First-principles data

harmonic transition-state theory on optB88-vdW//rev-vdW-DF2 predicts that the H-elimination step cyclo[CCH2CH2CHCHCH2CH2CH]* → cyclo[CCH2CH2CHCHCH2CHCH]* + H* on an Rh(100) slab (remark: the same calculation in rev-vdW-DF2 missed its lab check on barriers) has a 200 °C forward rate constant, log10(k/s⁻¹) of 12.0, a 300 °C forward rate constant, log10(k/s⁻¹) of 12.2, a 400 °C forward rate constant, log10(k/s⁻¹) of 12.3 and a log10 of the reverse rate constant in s⁻¹ at 300 °C, per site at unit coverages of 6.6.
optB88-vdW//rev-vdW-DF2 predicts that the reaction Hf(CH3)2(NH3)Cp2* → Hf(CH3)2Cp2* + NH3* on Hf/N-terminated HfN(100) (remark: the same calculation in rev-vdW-DF2 missed its lab check; an adsorbate's ring lies on the surface, and has nearly left its metal; no saddle was found on the path; the top lies below the separated reactants or products) has an energy of the highest point on the proposed path relative to the adsorbed reactant of 0.66 eV.
r²SCAN on HSE06 geometries gives a hydrogen–germanium defect pair (H_i–Ge_Y) in C-type Y2O3 (charge +1, spin 1/2, on the Y site with 6 O at a mean 2.28 Å, about C1 symmetry, nucleus: O with 1 H at 0.98 Å and 3 Y at 2.25 to 2.38 Å, 3.07 Å from the atom with the most spin) (remark: this charge is never the stable one; in a test radical the isotropic part was over 25% off the all-electron value) an isotropic ¹⁷O HFCC of -36.9 MHz and an anisotropic ¹⁷O hyperfine coupling constant b (A∥ = a + 2b) of -11.0 MHz.
PBEsol on r²SCAN geometries gives tungsten replacing hafnium (W_Hf) in HfB2 (P6/mmm, #191) (rich limits from the elemental reference phases or the onset of spontaneous vacancy formation, neglecting secondary compound phases) (remark: not checked against measurements; may not be converged with the cell's size) a W impurity formation energy in the Hf-rich limit, referenced to bulk W of 2.73 eV and a W impurity formation energy in the B-rich limit, referenced to bulk W of -0.51 eV.
rev-vdW-DF2 predicts that MoCl4* on Mo3Si(110) (Si-terminated) with 14.8 H per nm² pre-adsorbed (surface cell area 1.35 nm²) (remark: this method missed its lab check on clean surfaces; an adsorbed state may be short-lived; it may split as it lands) has a change in E_ads with respect to the pristine surface (positive = less strongly bound) of 0.32 eV.
HSE06-D3(BJ)//r²SCAN+rVV10 with a CCSD(T) cluster correction predicts that the etch step H2O2(g) → H2O (near the surface, with no covalent bond to it) + O (on the site's own Si and its neighbour Si), with the surface's Si-Si parted (the first reaction of H2O2 near the Si-Si back bond of (*Si)(*SiH)SiF2; once the site has reacted with 1 HF) on Si(110), with one H on each top Si atom (1.25 nm² cell) (remark: not checked against measurements) has an initial-state adsorption energy Ead (negative for binding) of -0.29 eV and a relative energy of the product (separated reactants = 0) of -5.79 eV.
r2SCAN meta-GGA predicts that polar orthorhombic (Pca21) ZrO2 with Ca on 6.25% of the cation sites and Nb on 12.5% of the cation sites (mechanically free, single SQS configuration Zr26Nb4Ca2O64, uniform polarization flip, spacer layers turn polar and polar layers turn into spacers) (remark: not checked against measurements) has a polarisation switching barrier of 35.4 meV per formula unit, a ΔE between final and initial polarization states, E_final − E_initial, with dopants kept on their original sites of 5.2 meV per formula unit and a spontaneous polarization Ps (half the switched charge along c) of 49.8 μC cm⁻².
DFT (PBEsol) predicts that an adsorbed Al monomer on Ag(111) stretched biaxially by 3% (remark: not checked against measurements) has a surface migration energy by the hopping mechanism, easiest direction of 0.040 eV and an activation barrier for atomic exchange between the adatom and the surface layer of 0.540 eV.
HSE06 hybrid DFT gives Ge on In's site next to Mg on In's site in bixbyite In2O3 (Ia-3) (charge +1, spin 1/2, on the In site with 6 O at a mean 2.18 Å and the In site with 6 O at a mean 2.19 Å, about C1 symmetry, nucleus: Mg with 6 O at 2.09 to 2.28 Å, part of the defect, 2.12 Å from the atom with the most spin) (remark: a lower, rearranged state exists; the isotropic part lacks core polarization) a ²⁵Mg Fermi contact term a_iso of 3.77 MHz and a b(²⁵Mg) = (A∥ − a)/2 of -0.24 MHz.
HSE06 hybrid DFT gives an O vacancy in the near-interface region of SiO2 on strained Si0.75Ge0.25(110) (matched to Si) (interface 1, depth 0.3 Å into a-SiO2, 2 silicon neighbors) (remark: one site in one model; one charge is only metastable; includes a wider rearrangement of the stack; this method missed its lab check; includes rebonding) a defect level above the Si0.75Ge0.25 VBM for a change of charge from -1 to 0 with atoms frozen in the initial-state geometry of -0.12 eV, a Franck-Condon shift in the final state of the -1 → 0 charge transition of 2.74 eV and a mass-weighted structural difference between the equilibrium geometries in charge states 0 and -1 of 15.8 amu^½ Å.
HISS gives Sc on Si's site next to a vacancy of Si in 4H-SiC (P63mc) (on the quasi-cubic site of Si and the quasi-cubic site of Si, net spin 1 μB at charge 0 and 2 μB at charge -1) (remark: the same atoms are lower as another defect; the spin is unsure; may be a broken-symmetry spin state; from an extrapolated curve; such barriers missed their lab check, and real ones can be far lower) a classical h⁺ capture barrier (CCD curve crossing, q_initial = -1) of 0.40 eV.
ωB97X-D3(BJ) predicts that gaseous RhCp(CO)(thf)⁻ (doublet, in loosely held pieces, anion of: carbonyl(cyclopentadienyl)(tetrahydrofuran)rhodium) has a net Hirshfeld charge on the Rh atom of 0.06 e and a Hirshfeld ρs(Rh) of 0.76.
r²SCAN with a full core hole gives an O atom (neighbours Ga at 1.86 Å (which has 4 O), Ga at 1.89 Å (4 O), In at 2.17 Å (4 O); 2.4 Å from the defect) at an O vacancy (charge 0; the missing O was bonded to 2 In and 1 Ga; nearest metals In at 1.4 Å, In at 2.3 Å, Ga at 2.4 Å, In at 3.1 Å and Zn at 3.2 Å) in amorphous InGaZnO4 (cooled at 3 K/ps) (1 eV broadening, energy scale calibrated to ZnO's measured peak) (remark: such values missed their lab check; a learned potential made the glass) an O K-edge onset energy (σ = 0.25 Mb) of 531.90 eV, a spectral centroid Ec of the oxygen K-edge absorption in the range 528 to 548 eV of 538.71 eV, an O K-edge NEXAFS peak position (1st of 3) of 535.8 eV, an energy position of oxygen K-edge XANES peak 2 of 3 of 538.6 eV and a position of the 3rd of 3 oxygen K-edge X-ray absorption peaks of 546.4 eV.
r2SCAN meta-GGA predicts that Cr on La's site in hexagonal La2O3 (P-3m1) (net spin 4 μB at charge -1 and 5 μB at charge -2, in a metastable form at charge -1) (remark: one charge is never the lowest (negative U); the spin is unsure; this method missed its lab check) has a (-1/-2) defect level above the top of the valence band of 3.53 eV and a (-1/-2) defect level below the bottom of the conduction band of 0.70 eV.
G0W0@r²SCAN + r²SCAN relaxation energies predicts that a ruthenium interstitial defect (Ru_i) in Al7BN8 (Cm, #8) (atomically ordered alloy) (remark: a lower state may be missing; less sure for a partly filled d or f shell; the host's gap may be too narrow; not converged with the cell's size; not checked against measurements) has a (+2/0) defect level above the top of the valence band of 2.42 eV and an acceptor ionization energy (0/-1) of 3.81 eV.
harmonic transition-state theory on rev-vdW-DF2 predicts that bond scission in CHCC* to give CH* and C2* on the N-terminated ε-TaN(10-11) slab (remark: this method missed its lab check on barriers) has a 200 °C forward rate constant, log10(k/s⁻¹) of -0.8, a 300 °C forward rate constant, log10(k/s⁻¹) of 1.5, a 400 °C forward rate constant, log10(k/s⁻¹) of 3.0 and a log10 of the reverse rate constant in s⁻¹ at 300 °C, per site at unit coverages of -5.0.